First-principles data

- Fe5Cl14 (#2): r2SCAN+rVV10 density 3.03 g/cm³, energy above competing phases 5 meV/atom, cohesive energy 3.41 eV/atom
- ZnBaOTe (#63): HSEsol computed least direct gap 2.47 eV, density 6.33 g/cm³, energy above competing phases 89 meV/atom
- Be2MnF6 (C2/c): r2SCAN+U+rVV10 density 2.96 g/cm³, energy above competing phases 67 meV/atom
- RuAg2AsO6 (#1): r²SCAN largest atomic moment 1.40 μB, magnetisation 0.00 T, lead of parallel spins over the best other order -49 meV per magnetic atom
- Ti2CrH6 (P-3m1): GGA-PBE density 4.19 g/cm³, energy above competing phases 20 meV/atom, cohesive energy 3.45 eV/atom, states at Fermi level 0.30 per eV per atom
- MoMnSr2O5 (#46): r2SCAN+U net magnetic moment 0.0 μB/atom
- Pd3Cu2PbAgO8 (#12), element: O: r²SCAN mean binding energy of O in the voids 0.04 eV per atom, swelling on filling with O 0.5 %, O atoms taken up per formula unit 2
- CuAgCs2Cl6 (#225): r2SCAN+rVV10 formation energy -1.4 eV/atom
- YLa3N4 (#123): r²SCAN volume 18 Å³/atom
- Fe11Zr2Si6 (#166): r²SCAN largest atomic moment 2.86 μB, magnetisation 0.00 T, size of the spin polarisation at Fermi level 0.0 %, lead of parallel spins over the best other order -59 meV per magnetic atom
- CsLiZn2Br6 (I4/mcm): r2SCAN+rVV10 density 3.60 g/cm³, energy above competing phases 41 meV/atom, cohesive energy 2.83 eV/atom
- Ag6Ba2Na (#191): r²SCAN net magnetic moment 0.0 μB/atom